DFT results

a-InGaZnO<sub>4</sub> cooled at a rate of 270 × 10¹² K/s, O atom (bonded to 1 In and 2 Ga; 2.68 Å from the defect) at interstitial H (charge +1; as a hydroxyl; nearest metals Zn at 2.6 Å, In at 2.6 Å, In at 2.7 Å, Ga at 3.4 Å and Ga at 3.4 Å) by LAK on r2SCAN geometries (remark: such values missed their lab check; a learned potential made the glass) -> electric quadrupole coupling constant C_Q of the O-17 nucleus 5.16 MHz
amorphous oxide with a metal composition of In:Ga:Zn = 1:3:2, O atom (bonded to 1 Ga and 2 Zn; 1.61 Å from the defect) at interstitial H (charge -1; as a hydroxyl; nearest metals Ga at 2.4 Å, Zn at 2.5 Å, Zn at 2.5 Å, Zn at 2.7 Å and Ga at 2.7 Å) by r²SCAN (remark: such values missed their lab check; a learned potential made the glass; metals trap two of the electrons, and in HSE06 such forms are almost never as stable as charge +1; includes a lasting rearrangement of the glass) -> electric quadrupole coupling constant C_Q of the O-17 nucleus 3.13 MHz, electric-field-gradient (EFG) asymmetry η 0.61